Simulation summary

1. Al$_4$CoCu [P3m1], gallium-for-aluminum substitution (next to 9 Al and 3 Cu), 1 in every 16 substituted: MS-PBEl (remark: doubtful: it includes the strain energy of another functional's geometry) substitution energy E$_{sub}$ 0.1 eV
2. Ge$_3$Ti$_5$ [P6$_3$/mcm], platinum-for-titanium substitution (8-fold site), 1 in every 20 substituted: PBEsol substitution energy E$_{sub}$ 0.9 eV
3. rock salt magnesium selenide [Fm$\bar{3}$m], silicon-for-selenium substitution, 1 in every 27 substituted: PET-OMat-S (machine-learned potential) substitution energy E$_{sub}$ 4.7 eV
4. AsIn$_7$Sb$_6$ [I$\bar{4}$m2], tin-for-indium substitution (site 2 of 4), 1 in every 14 substituted: PET-OMat-S+D3(BJ) (machine-learned potential) substitution energy E$_{sub}$ 0.4 eV
5. W3P [C2], As substituting for P, 1 in 8: LDA (remark: doubtful: it includes the strain energy of another functional's geometry) substitution energy E$_{sub}$ 1.7 eV
6. FIrS [R3m], selenium-for-sulfur substitution, 1 in every 16 substituted: HSE06+D3(BJ) (remark: doubtful: it includes the strain energy of another functional's geometry) substitution energy E$_{sub}$ 0.5 eV
7. chalcopyrite copper indium selenide [I$\bar{4}$2d], manganese-for-copper substitution, 1 in every 8 substituted: r²SCAN substitution energy E$_{sub}$ -0.1 eV
8. Co$_3$IrMoNi$_3$ [P$\bar{4}$m2], platinum-for-nickel substitution (next to 4 Co, 4 Ir and 4 Ni), 1 in every 12 substituted: PET-OMat-S (machine-learned potential) substitution energy E$_{sub}$ 0.0 eV
9. Mo$_2$Ta [I4/mmm], lead-for-molybdenum substitution, 1 in every 18 substituted: HSE06 (remark: doubtful) substitution energy E$_{sub}$ 3.1 eV
10. As$_2$Sc$_5$Se$_2$ [Cmce], yttrium-for-scandium substitution (next to 4 As and 2 Se), 1 in every 20 substituted: r2SCAN+SOC (remark: doubtful: it includes the strain energy of another functional's geometry) substitution energy E$_{sub}$ 0.5 eV
11. kesterite-type copper zinc tin selenide, iodine-for-selenium substitution, 1 in every 20 substituted: PBEsol (remark: doubtful) substitution energy E$_{sub}$ 0.5 eV
12. As$_5$Ga$_8$P$_2$Sb [Pm], zinc-for-gallium substitution (site 5 of 8), 1 in every 16 substituted: LDA (remark: doubtful: it includes the strain energy of another functional's geometry) substitution energy E$_{sub}$ 0.5 eV
13. Pt2BiSe3 [R-3m], Sn substituting for Bi, 1 in 4: rVV10 substitution energy E$_{sub}$ -0.3 eV
14. stannite-type CZGeS, lead-for-germanium substitution, 1 in every 4 substituted: r2SCAN+rVV10 (remark: doubtful: it includes the strain energy of another functional's geometry) substitution energy E$_{sub}$ 1.0 eV
15. FeAl6 [Cmcm], Ta substituting for Al (site 2 of 3), 1 in 24: r2SCAN+rVV10 substitution energy E$_{sub}$ 0.0 eV
16. AgAlS$_4$Si [I$\bar{4}$], gallium-for-aluminum substitution, 1 in every 5 substituted: SevenNet-0 (machine-learned potential) substitution energy E$_{sub}$ 1.0 eV
17. Bi$_2$InSb$_3$Te$_9$ [P3m1], cadmium-for-bismuth substitution (site 1 of 2), 1 in every 6 substituted: HSE06+D3(BJ) (remark: doubtful: it includes the strain energy of another functional's geometry) substitution energy E$_{sub}$ 0.2 eV
18. B$_4$ReU [Cmmm], niobium-for-uranium substitution, 1 in every 4 substituted: PET-OMat-S (machine-learned potential) substitution energy E$_{sub}$ 1.7 eV
19. Fe$_5$Si$_3$ [P6$_3$/mcm], cobalt-for-silicon substitution, 1 in every 12 substituted: r²SCAN (remark: doubtful: the cells may differ in a second way, such as a distortion that only some of them made, so their differences needn't come from the stated change) substitution energy E$_{sub}$ 0.7 eV
20. TiZn$_4$Zr [F$\bar{4}$3m], lithium-for-zinc substitution, 1 in every 16 substituted: SOGGA11 (remark: doubtful: it includes the strain energy of another functional's geometry) substitution energy E$_{sub}$ -0.1 eV
21. GeHf$_2$ [I4/mcm], zirconium-for-hafnium substitution, 1 in every 16 substituted: PBEsol substitution energy E$_{sub}$ -0.1 eV
22. As$_3$TeY$_4$ [Pmmm], phosphorus-for-tellurium substitution, 1 in every 4 substituted: r²SCAN (remark: doubtful) substitution energy E$_{sub}$ -0.8 eV
23. Cs5Hg19 [I4/m], Au substituting for Hg (4-fold site), 1 in 19: PBEsol substitution energy E$_{sub}$ 0.1 eV
24. C$_2$Mo$_3$N$_2$Ta [P$\bar{6}$m2], phosphorus-for-carbon substitution, 1 in every 8 substituted: r2SCAN+SOC (remark: doubtful: it includes the strain energy of another functional's geometry) substitution energy E$_{sub}$ 0.1 eV